Computed values

## monoclinic CsCuAs in C2/m, #12, ε_biax = -1% in the (100) plane
PET-OMAD-S (machine-learned potential) results
volume: 29.4 Å³/atom